DFT results

rhombohedral Y<sub>3</sub>Mn<sub>2</sub>Se<sub>2</sub> (space group #166) / LDA / crystal density 6.35 g cm⁻³ / D(E<sub>F</sub>) 0.48 per eV per atom
tetragonal Ca<sub>2</sub>Os<sub>2</sub>Al<sub>2</sub>B (space group #139) / r²SCAN / crystal density 6.40 g cm⁻³ / cohesive energy E<sub>c</sub> 5.22 eV atom⁻¹ / D(E<sub>F</sub>) 0.49 per eV per atom
orthorhombic MnOs (space group #62) / r²SCAN / crystal density 15.13 g cm⁻³ / cohesive energy E<sub>c</sub> 5.71 eV atom⁻¹ / D(E<sub>F</sub>) 0.70 per eV per atom
hexagonal RbRh<sub>3</sub>Pb<sub>2</sub> (space group #191) / r²SCAN / crystal density 10.07 g cm⁻³ / formation energy with respect to competing phases 212 meV atom⁻¹ / cohesive energy E<sub>c</sub> 3.75 eV atom⁻¹ / D(E<sub>F</sub>) 0.63 per eV per atom
orthorhombic Ag<sub>4</sub>P<sub>2</sub>O<sub>7</sub> (space group #42) / r²SCAN / crystal density 5.22 g cm⁻³ [experiment: Ag4P2O7 (phase not stated): density = 5.306 g/cm³ (280.7 K)]
triclinic Mn<sub>2</sub>CrTiO<sub>6</sub> (space group #1) / r2SCAN+U / crystal density 4.86 g cm⁻³
tetragonal Na<sub>2</sub>PdBr<sub>6</sub> (space group #87) / r2SCAN+rVV10 / crystal density 4.14 g cm⁻³ / cohesive energy E<sub>c</sub> 2.62 eV atom⁻¹
tetragonal magnesium cyanamide (space group #122) / GGA-PBE / crystal density 3.43 g cm⁻³ / formation energy with respect to competing phases 537 meV atom⁻¹ / cohesive energy E<sub>c</sub> 5.04 eV atom⁻¹
Ni2In-type MnCoSi / r²SCAN / crystal density 6.68 g cm⁻³
Tl2HgBe2F8 (space group P-3), no spin / r2SCAN+rVV10 / crystal density 6.04 g cm⁻³ / cohesive energy E<sub>c</sub> 4.15 eV atom⁻¹
tetragonal Cu<sub>2</sub>Be<sub>3</sub>Se<sub>4</sub> (space group #115) / r²SCAN / crystal density 5.16 g cm⁻³ / formation energy with respect to competing phases 107 meV atom⁻¹ / cohesive energy E<sub>c</sub> 3.83 eV atom⁻¹
orthorhombic BaZn<sub>2</sub>As<sub>2</sub> / r2SCAN+D3 / crystal density 6.12 g cm⁻³ / formation energy with respect to competing phases -120 meV atom⁻¹
TiFeCoAl (space group F-43m) / GGA-PBE / crystal density 6.44 g cm⁻³ / formation energy with respect to competing phases -43 meV atom⁻¹ / cohesive energy E<sub>c</sub> 5.24 eV atom⁻¹
FeCo2B (space group Cmcm) / GGA-PBE / crystal density 8.07 g cm⁻³ / formation energy with respect to competing phases 20 meV atom⁻¹ / cohesive energy E<sub>c</sub> 5.51 eV atom⁻¹ / D(E<sub>F</sub>) 0.98 per eV per atom
Co2FeSb3O12 (space group I41md) / r2SCAN+U / crystal density 6.19 g cm⁻³ / formation energy with respect to competing phases 21 meV atom⁻¹
cubic ScOsPdAl (space group #216) / r²SCAN / crystal density 10.03 g cm⁻³ / formation energy with respect to competing phases 48 meV atom⁻¹ / cohesive energy E<sub>c</sub> 5.65 eV atom⁻¹ / D(E<sub>F</sub>) 0.23 per eV per atom
orthorhombic gallium ferrite / r²SCAN / crystal density 5.55 g cm⁻³ / formation energy with respect to competing phases 17 meV atom⁻¹ / cohesive energy E<sub>c</sub> 5.08 eV atom⁻¹ [experiment: density = 5.53 g/cm³ (orthorhombic, single crystal, X-ray density, Ga(2-x)Fe(x)O3 with x near 1, X-ray diffraction)]
tetragonal TiAlSi<sub>2</sub> (space group #139) / GGA-PBE / crystal density 3.78 g cm⁻³ / formation energy with respect to competing phases 172 meV atom⁻¹ / cohesive energy E<sub>c</sub> 4.71 eV atom⁻¹ / D(E<sub>F</sub>) 0.40 per eV per atom
orthorhombic nickel ferrite (space group #36) / r2SCAN+U / crystal density 5.29 g cm⁻³ [experiment: NiFe2O4 (inverse spinel, Fd-3m): density = 5.33 g/cm³ (powder)]
Na5InS4 (space group P21212) / r2SCAN+rVV10 / crystal density 2.48 g cm⁻³ / formation energy with respect to competing phases 37 meV atom⁻¹ / cohesive energy E<sub>c</sub> 3.25 eV atom⁻¹
cubic tin selenide (space group #221) / HSE / crystal density 6.77 g cm⁻³ / formation energy with respect to competing phases 322 meV atom⁻¹ [experiment: SnSe (orthorhombic, Pnma): density = 6.179 g/cm³ (300 K)]
orthorhombic Na<sub>2</sub>FeSe<sub>2</sub> (space group #72) / r²SCAN / crystal density 3.75 g cm⁻³ / formation energy with respect to competing phases -13 meV atom⁻¹ / cohesive energy E<sub>c</sub> 3.35 eV atom⁻¹
tetragonal titanium difluoride (space group #136) / r2SCAN+U / crystal density 3.56 g cm⁻³ / formation energy with respect to competing phases 82 meV atom⁻¹ [experiment: TiF2 (phase not stated): density = 3.7 g/cm³]
cubic Cs<sub>2</sub>YMn(CN)<sub>6</sub> (space group #225) / r²SCAN / crystal density 2.99 g cm⁻³ / formation energy with respect to competing phases 50 meV atom⁻¹ / cohesive energy E<sub>c</sub> 5.72 eV atom⁻¹
S3O4Cl4 (space group P1) / r2SCAN+D3 / crystal density 1.88 g cm⁻³
hexagonal SrHgSn (space group #194) / r2SCAN+rVV10 / crystal density 7.51 g cm⁻³ / formation energy with respect to competing phases 20 meV atom⁻¹ / cohesive energy E<sub>c</sub> 2.70 eV atom⁻¹ / D(E<sub>F</sub>) 0.08 per eV per atom
orthorhombic Li<sub>7</sub>GaSi<sub>2</sub> (space group #38) / r²SCAN / crystal density 1.99 g cm⁻³ / formation energy with respect to competing phases 18 meV atom⁻¹ / cohesive energy E<sub>c</sub> 2.60 eV atom⁻¹ / D(E<sub>F</sub>) 0.21 per eV per atom
orthorhombic LuOs<sub>2</sub>B<sub>2</sub> (space group #43), spin-unpolarized / r²SCAN / crystal density 13.55 g cm⁻³ / cohesive energy E<sub>c</sub> 7.10 eV atom⁻¹ / D(E<sub>F</sub>) 0.28 per eV per atom
Pb2ZnTeO6 (space group Fm-3m) / r²SCAN / crystal density 9.11 g cm⁻³ / cohesive energy E<sub>c</sub> 3.93 eV atom⁻¹
rhombohedral zinc hexafluorosilicate (space group #148) / GGA-PBE / crystal density 3.58 g cm⁻³ / formation energy with respect to competing phases 19 meV atom⁻¹ / cohesive energy E<sub>c</sub> 4.39 eV atom⁻¹
TbPt2Ge (space group Pnma) / GGA-PBE / crystal density 13.83 g cm⁻³ / formation energy with respect to competing phases -39 meV atom⁻¹ / D(E<sub>F</sub>) 0.35 per eV per atom
HfTi2Cr3Ge3 (space group P21/c) / r²SCAN / crystal density 7.61 g cm⁻³ / formation energy with respect to competing phases 23 meV atom⁻¹ / cohesive energy E<sub>c</sub> 4.66 eV atom⁻¹ / D(E<sub>F</sub>) 0.47 per eV per atom